Computed values

With PET-MAD-S 1.6 (machine-learned potential), we obtain for Cu1 Ir1 Pt1 Ru1 [P3m1] a B0 of 236 GPa.
Calculations on C1 Nb1 Ta1 [P3m1] with PET-OMAD-S (machine-learned potential) yield a B0 of 210 GPa.
With PET-OMAD-S (machine-learned potential), we obtain for rock-salt RbCl [Fm-3m] a B0 of 16 GPa. Measurements on it find a bulk modulus of 15.6 GPa (NaCl structure, 298 K, adiabatic).
Calculations on LaCu2 [P6/mmm] with LDA yield a B0 of 83 GPa.